DFT results

According to ωB97M-V/SMD//B3LYP-D4, the breaking of the Ga-Sb bond in a cluster model of GaSb, Ga(OH)₂(H₂O)-SbH₂, on reaction with HF in the aqueous phase (with 3 extra explicit water molecules and 1 M etchant, route where the new group first attaches to the metal) (remark: this method missed its lab check; includes the metal's uptake of water; the metal may hold too few waters) has an electronic energy of the second intermediate relative to the separated reactants (with the bond broken and a new group other than water on the metal) of -15.0 kJ/mol and an electronic energy of the third transition state relative to the separated reactants (H transfer) of 14.3 kJ/mol.
At the ωB97M-V/SMD//B3LYP-D4 level, HF/H₃PO₄-induced Si–O scission in Si(OH)₂F-OSi(OH)₃ (a cluster mimicking SiO₂) in aqueous medium (3 extra explicit H2O, [preassociated etchant] = 1 M, associative mechanism) (remark: this method missed its lab check) shows an electronic energy of the second intermediate relative to the separated reactants (adduct) of -48.9 kJ/mol.